First-principles data

Compound	Theory	Work of separation W<sub>sep</sub> [J m⁻²]	Minimum distance across the interface d<sub>min</sub> [angstrom]	Interface dipole [eV]
Sr<sub>2</sub>Ge(001)/HfS<sub>2</sub>(0001)	r2SCAN+rVV10	0.984	2.87	-2.65